| Formula | Case | Method | Remark | E$_{seg}$^FS, interstitial solute from bulk Ir to the Ir fracture surface (negative = bound) [eV] |
|---|---|---|---|---|
| N dopant at the coincidence-site-lattice interface between Ir(111) and two stacked graphene sheets | one solute atom per 0.83 nm², matched at 13:16 surface cells, rotated by 13.9°, graphene strained by -0.5% and -0.5% | r²SCAN+rVV10 | not checked against measurements; an idealized interface, with no sites tried inside the graphene | -3.22 |